* Cd3Zn2Te4Se [Cm], 3 GPa: HSE06 theoretical E_g (direct) 1.707 eV, direction-averaged hole mass m_h (harmonic mean) 0.251 m0
* Ca2Al2Se3Te2 [P-3m1]: DD-r2SCANH theoretical E_g (direct) 3.205 eV
* CaAu2GeS2Se2 [C2], under biaxial strain of -1.2% in the (100) plane: HSE06+D3 theoretical E_g (direct) 2.303 eV, direction-averaged hole mass m_h (harmonic mean) 0.559 m0, strain energy E_s 1.221 meV atom⁻¹, mean in-plane stress (negative in compression) -0.610 GPa
* C6H8Cl2N2Ni [P2/c], 1.5 GPa: LDA+U theoretical E_g (direct) 2.496 eV
* Sn2PbS3 [I4/mmm]: HSE06 theoretical E_g (direct) 0.188 eV
* C10H11NTe [P-1], 4 GPa: LDA theoretical E_g (direct) 2.416 eV
* AgGaS2 [R-3m]: HSE06 theoretical E_g (direct) 2.359 eV [experiment: AgGaS2 (I-42d): band gap = 2.7 eV (300 K, thermal gap)]
* C2H3N [P21/c], 6 GPa: DD-r2SCANH theoretical E_g (direct) 9.510 eV
* Sr2PI [R-3m]: rev-vdW-DF2 theoretical E_g (direct) 1.690 eV
* Ag3P [Pm-3m]: HISS theoretical E_g (direct) 2.098 eV, direction-averaged hole mass m_h (harmonic mean) 0.657 m0, Hill-averaged shear modulus G_H 12.00 GPa, isotropic Young's modulus in the Voigt–Reuss–Hill (VRH) scheme 33.13 GPa, elastic modulus C11 119.3 GPa, elastic modulus C12 9.81 GPa
* WMoS3Se, two-dimensional (2D) nanosheet, +1% in-plane uniaxial strain perpendicular to the shortest lattice vector: GFN1-xTB (tight binding) theoretical E_g (direct) 1.669 eV
* YScRh2Te2 [P-4m2]: HSE06 theoretical E_g (direct) 0.917 eV